Calculated properties

When the [010] step on the (100) surface of TiN (Fm-3m) (obtained from the unreconstructed stepped (501) surface with single-layer steps and 10.5 Å terraces) is calculated with r²SCAN+rVV10 on rescaled PBEsol geometries (remark: this method missed its lab check), the step formation energy E_step per unit cell along the step is 1063 meV and the E_step per unit length is 251.1 meV/Å.

We ran RPBE on rescaled PBEsol geometries on the [010]-oriented step edge on the aluminum-terminated (100) face of RuAl (Pm-3m) (unreconstructed, one layer high, from the vicinal (201) surface with terraces 6.0 Å wide, second lowest-energy edge termination in PBEsol at midway chemical potentials, whose least coordinated atom is Al with 8 neighbours, with 0.5 fewer Al atoms per period than the crystal and its terraces would have) (remark: the same calculation in r2SCAN+rVV10 missed its lab check) and found that its ledge energy per edge period with μ at the mean of its pure-element bounds is 979 meV, its step energy per unit length at chemical potentials midway between the pure-element limits is 324.1 meV/Å, its step formation energy per period in the Ru-rich limit (μ_Ru of pure Ru) is 664 meV and its step formation energy per period in the Al-rich limit (μ_Al of pure Al) is 1294 meV.

When the B step (close-packed, with a triangular microfacet) on the (111) surface of NiSi2 (fluorite structure, unreconstructed, terrace ending in a whole Si-Ni-Si layer, one layer high, from the vicinal (331) surface with terraces 7.7 Å wide, third lowest-energy edge termination in PBEsol at midway chemical potentials, whose least coordinated atom is Si with 4 neighbours, with 1 more Si atom per period than the crystal and its terraces would have) is calculated with LDA on rescaled PBEsol geometries (remark: the same calculation in r2SCAN+rVV10 missed its lab check), the ledge energy per edge period with μ at the mean of its pure-element bounds is 1016 meV, the step energy per unit length at chemical potentials midway between the pure-element limits is 267.8 meV/Å, the step formation energy per period in the Ni-rich limit (μ_Ni of pure Ni) is 1361 meV and the step formation energy per period in the Si-rich limit (μ_Si of pure Si) is 671 meV.

We ran r²SCAN+rVV10 on rescaled PBEsol geometries on the [3-31] step on the (110) surface of MoSi₂ (C11b structure, unreconstructed, one layer high, from the vicinal (2 1 -3) surface with terraces 3.4 Å wide) (remark: this method missed its lab check) and found that its step formation energy E_step per unit cell along the step is 1352 meV and its E_step per unit length is 172.7 meV/Å.

When the loosely packed step along the [11-2] direction on the (111) facet of Ir (Fm-3m) (obtained from the unreconstructed stepped (354) surface with single-layer steps and 10.8 Å terraces) is calculated with RPBE on rescaled PBEsol geometries (remark: the same calculation in r2SCAN+rVV10 missed its lab check), the step formation energy E_step per unit cell along the step is 1154 meV and the E_step per unit length is 242.3 meV/Å.

When the close-packed step edges (alternating A/B) on the (0001) face of Ru (P6₃/mmc) (average of the two alternating single-layer steps on the unreconstructed stepped (01-19) surface with 10.5 Å wide terraces) is calculated with PBEsol (remark: the same calculation in r2SCAN+rVV10 missed its lab check), the step formation energy E_step per unit cell along the step is 617 meV and the E_step per unit length is 229.8 meV/Å.

We ran RPBE on rescaled PBEsol geometries on the [1-12] step on the (110) surface of Cu (Fm-3m) (obtained from the unreconstructed stepped (7 5 -1) surface with single-layer steps and 6.2 Å terraces) (remark: the same calculation in r2SCAN+rVV10 missed its lab check) and found that its step formation energy E_step per unit cell along the step is 122 meV and its E_step per unit length is 27.0 meV/Å.

When the step along [010] on the (100) surface of Al (Fm-3m) (unreconstructed, one layer high, from the vicinal (701) surface with terraces 14.1 Å wide) is calculated with RPBE on rescaled PBEsol geometries (remark: the same calculation in r2SCAN+rVV10 missed its lab check; not converged with the slab's thickness or the k-mesh), the step formation energy E_step per unit cell along the step is 205 meV and the E_step per unit length is 50.6 meV/Å.

We ran PBEsol on the step along [1-10] on the (110) surface of NiAl (Pm-3m) (unreconstructed, one layer high, from the vicinal (4 4 -1) surface with terraces 11.4 Å wide, lowest-energy edge termination in PBEsol at midway chemical potentials, whose least coordinated atom is Al with 7 neighbours, with 0.5 more Al atoms per period than the crystal and its terraces would have) (remark: the same calculation in r2SCAN+rVV10 missed its lab check) and found that its ledge energy per edge period with μ at the mean of its pure-element bounds is 465 meV, its step energy per unit length at chemical potentials midway between the pure-element limits is 115.0 meV/Å, its step formation energy per period in the Ni-rich limit (μ_Ni of pure Ni) is 805 meV and its step formation energy per period in the Al-rich limit (μ_Al of pure Al) is 126 meV.

We ran LDA on rescaled PBEsol geometries on the A step (close-packed, with a square microfacet) on the (111) surface of Rh (Fm-3m) (unreconstructed, one layer high, from the vicinal (223) surface with terraces 10.8 Å wide) (remark: the same calculation in r2SCAN+rVV10 missed its lab check) and found that its step formation energy E_step per unit cell along the step is 591 meV and its E_step per unit length is 222.5 meV/Å.

We ran PBEsol on the [1-11] step on the (110) surface of Mo (Im-3m) (obtained from the unreconstructed stepped (3 2 -1) surface with single-layer steps and 6.4 Å terraces) (remark: the same calculation in r2SCAN+rVV10 missed its lab check) and found that its step formation energy E_step per unit cell along the step is 453 meV and its E_step per unit length is 167.2 meV/Å.

We ran PBEsol on the close-packed B-type step (triangular microfacet) on the (111) surface of CoSi₂ (CaF2 structure, single-trilayer step on unreconstructed (331) vicinal, complete Si/Co/Si terraces of width 7.6 Å, minimum-energy PBEsol edge termination at the center of the chemical potential window, 6-coordinate Co as its least coordinated site, stoichiometry preserved) (remark: the same calculation in r2SCAN+rVV10 missed its lab check) and found that its step formation energy E_step per unit cell along the step is 634 meV and its E_step per unit length is 168.7 meV/Å.